* PtRh2Sc in #123: BEEF-vdW E_form -0.77 eV per atom
* ordered Si0.5Ge2.5Sb4 in #9: vdW-DF-cx (remark: doubtful: it includes the strain energy of another functional's geometry) E_form 0.25 eV per atom
* AlLiTe2 in #156: r²SCAN+rVV10 E_form -0.70 eV per atom
* HfSi2GeO8 in Immm: DFT (LDA) (remark: doubtful: it includes the strain energy of another functional's geometry) E_form -2.85 eV per atom
* La2AsSe in R-3m: DFT (r2SCAN) E_form -2.11 eV per atom
* MgCaRb2As2 in #115: vdW-DF-cx E_form -0.88 eV per atom
* AlGa3As2Sb2 in #25: DFT (r2SCAN) E_form -0.33 eV per atom
* NiPt7 in #225: AM05 E_form -0.03 eV per atom
* Cr2In in I4/mmm: DFT (LDA) E_form 0.25 eV per atom
* CuC2NH2Br in P-1: r²SCAN+D4 (remark: doubtful: it includes the strain energy of another functional's geometry) E_form -0.17 eV per atom
* SnNbTiC in #164: PET-OMat-S (machine-learned potential) E_form -0.61 eV per atom
* GaLaTeSe in #26: DFT (r2SCAN) E_form -1.44 eV per atom
* Cu2YLaO4 in #164: SevenNet-l3i5+D3(BJ) (machine-learned potential) E_form -2.31 eV per atom
* AlZr2C in #166: PET-MAD-S 1.6 (machine-learned potential) E_form -0.76 eV per atom
* HfBe in #63: DFT-PBEsol E_form -0.07 eV per atom
* LaY2NC2 in P-3m1: MACE-MPA-0 (machine-learned potential) E_form -0.44 eV per atom